Task: estimate the r2SCAN+rVV10 result for TlCdI₃ (#63).
Answer: theoretical density 6.43 g/cm³, energy above the convex hull of competing phases 12 meV per atom and cohesive energy Ec 2.32 eV per atom